Computed values

Within HSE06, OsBiO₄ in C2/c is found to have a computed least direct gap of 1.59 eV and a density of 10.03 g/cm³. ScCd₂NaTe₄ in P-3m1 was studied in HSE06, where its computed least direct gap equals 1.95 eV. Ba3BAs3 in P63/m was studied in r²SCAN+rVV10, where its computed least direct gap equals 1.23 eV. LuOCl in Pmmn was studied in HSE06, where its computed least direct gap equals 6.67 eV. Within HSEsol, Cd₂SiTe₄ in I-42m is found to have a computed least direct gap of 2.42 eV and an energy above competing phases of 11 meV/atom. Experiment gives TlCN (CsCl type, Pm-3m) a density of 5.96 g/cm³. TlCN in P4/nmm was studied in HSE06, where its computed least direct gap equals 3.47 eV and its density equals 5.96 g/cm³. Within HSEsol, Zn₂BPS₆ in C2 is found to have a computed least direct gap of 3.55 eV and a density of 3.17 g/cm³. Experiment gives Al2HgTe4 (phase not stated) a density of 5.81 g/cm³ (defect chalcopyrite structure uncertain). Al₂HgTe₄ in I-42m was studied in HSEsol, where its computed least direct gap equals 2.05 eV, its density equals 5.81 g/cm³ and its energy above competing phases equals 12 meV/atom. Within r2SCAN, WMgEuSrO₆ in F-43m is found to have a computed least direct gap of 0.39 eV. LaTeBr in Pnma was studied in HSE06, where its computed least direct gap equals 1.35 eV. Within r2SCAN, ZnSO₄ in P-42₁c (ISPIN = 1) is found to have a computed least direct gap of 5.32 eV. ZnGeS2 in P63mc was studied in HSE06, where its computed least direct gap equals 2.07 eV. Within HSE06, HfAgNaF₆ in P-6 is found to have a computed least direct gap of 5.76 eV. Within r²SCAN+rVV10, CuInGeS4 in I-4 is found to have a computed least direct gap of 1.58 eV. Si₃O₄BrCl₃ in C2 was studied in PBE0, where its computed least direct gap equals 7.58 eV and its density equals 1.73 g/cm³. VO₂F in Cm was studied in r²SCAN+U+rVV10, where its computed least direct gap equals 2.72 eV. Within HSE06, PbBa₂TeO₆ in R-3 is found to have a computed least direct gap of 4.01 eV. Within HSE06, HgZnTe2 in I-42d is found to have a computed least direct gap of 0.98 eV. Within HSE06, SnIF in Pnma is found to have a computed least direct gap of 3.38 eV. As measured, MoK2O4 (monoclinic, C2/m) has a density of 3.105 g/cm³ (X-ray powder diffraction). Within HSE06, MoK₂O₄ in Fd-3m is found to have a computed least direct gap of 6.34 eV, a density of 3.18 g/cm³ and an energy above competing phases of 43 meV/atom. Within HSE06, HfBaF₆ in R-3 is found to have a computed least direct gap of 9.76 eV. SrBr2 in Pnma was studied in HSE06, where its computed least direct gap equals 5.64 eV. Mn₂ZnCs₂S₄ in P4₂/nnm was studied in HSE06, where its computed least direct gap equals 3.69 eV. Cu₃KO₂ in C2/c was studied in HSE06, where its computed least direct gap equals 2.77 eV.